Simulation summary

Compound, System, Functional, Remark, NQCC C_Q for Ga-71 [MHz]
low-density a-InGaZnO4 model with ρ = 5.53 g·cm⁻³, "Ga atom (bonded to 4 O; 2.94 Å from the defect) at interstitial H (charge -1; as a hydroxyl; nearest metals Zn at 2.4 Å, Zn at 2.4 Å, Ga at 2.5 Å, In at 2.9 Å and Ga at 2.9 Å)", HSE06 on r²SCAN geometries, "such values missed their lab check; a learned potential made the glass; metals trap two of the electrons, and in HSE06 such forms are almost never as stable as charge +1; includes a lasting rearrangement of the glass", -18.0